Calculated properties

crystal, functional, intrinsic Seebeck coefficient along the a axis at 900 K [μV K⁻¹], undoped thermopower at 900 K with ∇T along c [μV K⁻¹]
proustite (Ag3AsS3), HSE06 + spin-orbit coupling, 110, -376